- HfZrGe2(010) surface in Pmc21, 5.3-Å-thick slab: DFT-r2SCAN work function 3.98 eV
- Co2PtNi3(0001) surface in R-3m, 18.5-Å-thick slab: DFT-r2SCAN net spin moment 1.10 μB/atom
- Fe2Pt(001) surface in I41/amd, 22.6-Å-thick slab: DFT-PBEsol theoretical bandgap energy 0.00 eV
- Ti2CSb(11-20) surface in R-3m, 6.4-Å-thick slab: DFT-HSE06 work function 3.85 eV
- Zn2SnSiAs4 in I-42m, neutral silicon self-interstitial (Si_{i}), 32 atoms/cell: CAM-B3LYP (remark: doubtful) total spin magnetic moment of the cell 0.000 μB
- CoNi3Cu2(11-20) surface in P3m1, 3.7-Å-thick slab: HISS theoretical bandgap energy 0.00 eV
- Mg3LaY2Ir3 in Amm2: PET-OMat-S (machine-learned potential) Hill shear modulus 38.56 GPa, Young's modulus (Voigt–Reuss–Hill average) 100.8 GPa, Poisson's ratio (Hill) 0.307, isotropic aggregate VP 4.074 km s⁻¹, isotropic aggregate VS 2.149 km s⁻¹, Debye characteristic temperature from elastic data 257.8 K
- Zr2PtSi2 in P4/mbm, (100) surface, 12.7 Å film: r2SCAN+SOC work function 3.55 eV